At the PBE0+D3(BJ)-ATM level, ordered Ta$_{0.5}$Nb$_{1.5}$O$_{5}$ (Cm, #8) (remark: doubtful: it includes the strain energy of another functional's geometry) shows an energy of mixing ΔE$_{mix}$ (reference states: Ta$_{2}$O$_{5}$ and Nb$_{2}$O$_{5}$, both in space group Cmmm) of -0.307 meV atom⁻¹.
At the PBEsol level, NbO$_{5}$Ta (C2/m, #12) shows an energy of mixing ΔE$_{mix}$ (reference states: Ta$_{2}$O$_{5}$ and Nb$_{2}$O$_{5}$, both in space group Cmmm) of -0.267 meV atom⁻¹.